Simulation summary

## Y-doped tetragonal (P42/nmc) HfO2 with Y on 6.25% of cation sites and compensating vacancies on 1.56% of O sites, lattice-matched to the polar phase's (111) plane under +1% biaxial strain, own minimum-energy orientation, cation disorder from a single Hf30Y2O63 SQS
r²SCAN+rVV10 results
remark: the tetragonal cell is distorted, and is tetragonal only on average
mean Y charge state from Bader partitioning, positive for electron loss: 2.26 e
mean Hf charge state from Bader partitioning, positive for electron loss: 2.73 e
mean O charge state from Bader partitioning, positive for electron loss: -1.37 e

## gas-phase reaction AlHMe2 → AlMe2 + H
a collision-limit estimate on PBE0-D3(BJ) results
remark: not checked against measurements
log10 of an upper bound on the high-pressure rate constant in s⁻¹ at 200 °C: -20.6
log10 of an upper bound on the high-pressure rate constant in s⁻¹ at 300 °C: -14.1
log10 of an upper bound on the high-pressure rate constant in s⁻¹ at 400 °C: -9.6

## isolated Ca⁰–V⁰ atom pair, lowest-energy electronic solution found, vs. two non-interacting atoms
scalar-relativistic MP2 results
remark: not checked against measurements
pair potential V(r) at r = 0.7 Å: 306.6 eV
pair potential V(r) at r = 0.8 Å: 178.3 eV
pair potential V(r) at r = 0.9 Å: 112.5 eV
pair potential V(r) at r = 1 Å: 73.85 eV
pair potential V(r) at r = 1.1 Å: 47.60 eV
pair potential V(r) at r = 1.2 Å: 30.73 eV

## gas-phase DI process e⁻ + CF3CH2OH → 2e⁻ + CF3⁺ + CH2OH, parent molecule: 2,2,2-trifluoroethanol
CCSD(T)//ωB97X-D3(BJ) results
minimum energy thermochemically required for the reaction at 0 K: 13.15 eV